compound  symmetry  theory  result
LiGd2RuO6  P21/c  DFT-r2SCAN  O 2p orbital occupancy per atom 4.9; occupied O 2p band centre relative to the VBM -2.70 eV
Al<sub>2</sub>Ca<sub>3</sub>N<sub>4</sub>  P2<sub>1</sub>2<sub>1</sub>2<sub>1</sub>  DFT-r2SCAN  Al 3p orbital occupancy per atom 1.0; occupied Al 3p band centre relative to the VBM -2.76 eV; N 2p orbital occupancy per atom 4.7; occupied N 2p band centre relative to the VBM -1.61 eV
Am<sub>2</sub>CrO<sub>7</sub>Sb  Imma  r²SCAN+U  Cr 3d orbital occupancy per atom 4.0; occupied Cr 3d band centre relative to the VBM -3.25 eV; Am 6d orbital occupancy per atom 1.1; occupied Am 6d band centre relative to the VBM -5.17 eV; Am 5f orbital occupancy per atom 6.3; occupied Am 5f band centre relative to the VBM -1.09 eV
AlAu<sub>2</sub>EuSi  P4/nmm  DFT-r2SCAN  Al 3p orbital occupancy per atom 2.3; barycentre of the filled part of the Al 3p band referenced to the Fermi energy -3.26 eV; Si 3p orbital occupancy per atom 3.0; barycentre of the filled part of the Si 3p band referenced to the Fermi energy -3.49 eV
C<sub>9</sub>H<sub>10</sub>N<sub>3</sub>O<sub>9</sub>Sm  P-1  r²SCAN+rVV10  Sm 5d orbital occupancy per atom 1.2; occupied Sm 5d band centre relative to the VBM -4.16 eV; C 2p orbital occupancy per atom 2.5; occupied C 2p band centre relative to the VBM -5.01 eV; O 2p orbital occupancy per atom 4.8; occupied O 2p band centre relative to the VBM -3.49 eV
LaSe<sub>4</sub>Sr<sub>2</sub>Y  P2/m  r²SCAN+rVV10  La 5d orbital occupancy per atom 2.2; La 4f orbital occupancy per atom 0.2; barycentre of the filled part of the La 4f band referenced to the Fermi energy -2.94 eV; Y 4d orbital occupancy per atom 2.0; Se 4p orbital occupancy per atom 4.9; barycentre of the filled part of the Se 4p band referenced to the Fermi energy -4.48 eV
Ba6Sn2OS  Fm-3m  r²SCAN+rVV10  O 2p orbital occupancy per atom 5.3; barycentre of the filled part of the O 2p band referenced to the Fermi energy -4.35 eV; S 3p orbital occupancy per atom 5.3; barycentre of the filled part of the S 3p band referenced to the Fermi energy -4.02 eV
AgInCr<sub>2</sub>O<sub>8</sub>·2H<sub>2</sub>O  P-1  DFT-r2SCAN  Cr 3d orbital occupancy per atom 3.9; occupied Cr 3d band centre relative to the VBM -4.70 eV; O 2p orbital occupancy per atom 4.8; occupied O 2p band centre relative to the VBM -3.49 eV; H 1s orbital occupancy per atom 0.3; occupied H 1s band centre relative to the VBM -8.35 eV